[DFT (r2SCAN)] melt-quenched amorphous Fe0.62B0.21Ga0.17 (remark: a learned potential made the glass): E-modulus = 151.527 GPa
[r²SCAN with HSE06 band edges] TlAlSiO4 (space group Pnma, no. 62), O_i center, under the most favorable growth conditions for the defect: ΔEf(q = +2) with the Fermi energy at the VBM = 0.70 eV
[r²SCAN with HSE06 band edges] RbDyO2 (space group R-3m, no. 166), Rb_i center, under the most favorable growth conditions for the defect (remark: further charges may be stable): ΔEf(q = +1) with the Fermi energy at the VBM = 1.00 eV
[r²SCAN + spin-orbit coupling] TiNbNi2Si4 (space group P4mm): Nb orbital moment for magnetization along the a axis = 0.000 Bohr magnetons, Ni orbital moment for magnetization along the a axis = 0.020 Bohr magnetons
[r²SCAN+rVV10] Tl2CaPaSe4 (space group P2/m, no. 10): highest spin moment in any atom-centred sphere = 0.98 Bohr magnetons
[DFT (r2SCAN)] Sc3Au2Sn3 (space group P-62m, no. 189): electric field gradient Vzz at Au = 8.02 ×10²¹ V/m², η of the EFG at Au = 0.00
[DFT (r2SCAN)] Cs2BaPu3O12 (space group P-1, no. 2): net spin moment with SOC = 1.90 μB per formula unit
[r²SCAN+rVV10 with HSE06 band edges] α-V2O5, native vanadium interstitial, under the most favorable growth conditions for the defect (remark: further charges may be stable): formation energy ΔEf with the Fermi level at the center of the bandgap = -0.26 eV